First-principles data

When HfMoN2 (P-3m1) (under biaxial strain of -1.5% in the (0001) plane) is calculated with PBE (remark: doubtful), the mean density of states in a window of roughly ±0.2 eV centred on EF is 0.255 states/eV per atom and the ⟨vF⟩ is 3.584 10⁵ m/s.

We ran PBE on Ca2ZrTiO6 (P4/mmm) (remark: doubtful) and found that its average electron effective mass is 0.67 m_0.

We ran PBE on ZrHfMo4N6 (P-3m1) and found that its mean density of states in a window of roughly ±0.4 eV centred on EF is 0.350 states/eV per atom.

We ran PET-OMat-S (machine-learned potential) on Ba3Sr3Ge2S2 (P-4m2) and found that its lowest Γ-point phonon frequency excluding acoustic modes (imaginary reported as negative) is -49.83 cm-1.